NiGe [No. 129], -4.5% biaxial strain in the (110) plane; r2SCAN; lowest zone-center optical phonon frequency (negative if imaginary): 103.8 cm^-1
Rb2TeCl2Br4 [No. 87]; vdW-DF-C09; calculated band-gap energy: 1.68 eV
Ti2Si3C5 [No. 160]; PBEsol; Debye temperature derived from elastic moduli: 734.6 K
SrAu2 [No. 227], on the lattice of SrPd2; PBEsol (remark: doubtful: two programs disagree under PBEsol); resistivity ρ at 300 K: 20.6 μΩ·cm
wurtzite CdTe, +0.5% uniaxial strain along [0001]; LDA; E_strained − E_unstrained: 0.037 meV atom⁻¹; uniaxial stress σ (positive in tension): 0.298 GPa
ReRu2 [No. 194]; PBEsol; K0: 361 GPa
InAlPAs [No. 156]; PBEsol; Debye temperature derived from elastic moduli: 325.6 K
Sc4P3Se [I4/mmm]; HSE06 (remark: doubtful: it includes the strain energy of another functional's geometry); E_form: -1.79 eV per atom
K3O4Cl [No. 139]; HSEsol; mean atomic volume: 20.2 Å^3/atom
CaMg2Te3 [Immm]; vdW-DF; E_form: -1.17 eV per atom
Nb3IrPt2 [P4/mmm]; r2SCAN; calculated band-gap energy: 0.00 eV
Ba3SrTa2O9 [P63/m]; MACE-MPA-0 (machine-learned potential); E_form: -3.15 eV per atom
In2AlGaSe4 [No. 1], -0.8% biaxial strain in the (001) plane; optB88-vdW; calculated band-gap energy: 0.34 eV
BaNiCu [P-6m2]; PET-OMat-S (machine-learned potential); E_form: 0.07 eV per atom
Ni3AgN [No. 221], +3% biaxial strain in the (001) plane, other dimensions held; LDA; electronic density of states near the Fermi level (within about 0.2 eV): 1.074 states/eV per atom; highest spin magnetic moment among all atomic sites: 0.000 Bohr magnetons
InAlS2 [P-1]; evGW0@PBEsol; calculated band-gap energy: 1.05 eV